Simulation summary

Ni₂Si(30-32) (P-62m), nonmagnetic calculation
functional: r2SCAN
WF: 4.85 eV
experiment: Ni2Si (Pnma): work function 4.9 eV

LiTi₂Ir₃ (P-3m1)
functional: r2SCAN
cell volume per atom: 13.9 Å³/atom

Pt₂Cu (C2/m)
functional: r2SCAN
remark: 68% if the elements aren't told apart
fractional area of the dominant set of symmetry-equivalent faces on the Wulff polyhedron: 32 %

Ga2VO4 (Imma)
functional: r2SCAN
shear modulus: 80 GPa
Young's modulus of elasticity: 212 GPa